Compound & Case & Method & Remark & Result \\
\hline
isolated slab with 6 metal-atom layers built from bulk P42/nmc HfO$_{2}$ in the (110) orientation & indexing cell 3.6 Å × 3.6 Å × 5.2 Å, H$_{2}$O uptake of 4 per 26 Å² per side & r2SCAN+rVV10 & not checked against measurements & layer-averaged cation Bader charge (cation layer 1 from the surface, mean of top and bottom) 2.70 e; layer-averaged cation Bader charge (cation layer 2 from the surface, mean of top and bottom) 2.66 e; layer-averaged cation Bader charge (cation layer 3 from the surface, mean of top and bottom) 2.67 e \\
NiCp2 adsorbed on bare NiSi(010), in the setting Pnma, whose b is the shortest axis & molecularly adsorbed at 0.89 per nm² & rev-vdW-DF2 & partly dissociated, with a bond stretched by over 18%; the thin slab distorts; the surface is metastable, as it has a lower form & length of the shortest adsorbate-to-surface C-Si bond 1.95 angstrom \\
InGaZnO$_{4}$ in the amorphous state & In atom (bonded to 6 O; 3.56 Å from the defect) at interstitial H (charge -1; as a hydroxyl; nearest metals Ga at 2.4 Å, Zn at 2.7 Å, In at 2.7 Å, Ga at 2.9 Å and Ga at 3.0 Å) & DFT-r2SCAN & such values missed their lab check, which had only other elements; a learned potential made the glass; metals trap two of the electrons, and in HSE06 such forms are almost never as stable as charge +1; includes a lasting rearrangement of the glass & QCC C_Q for In-115 264 MHz; electric-field-gradient (EFG) asymmetry η 0.73 \\
adsorbate-free Ru (0001) facet & C atom (bonded to O and W; one of 3 alike) of intact adsorbed W(CO)6, at a coverage of 0.99/nm² & PBEsol ΔSCF on r2SCAN+rVV10 geometries & its lab check passed, but had no case like this; at best metastable, as a reacted form is lower & E$_{B}$(C 1s) (E$_{F}$ = 0, calibrated to one experimental line) 285.80 eV \\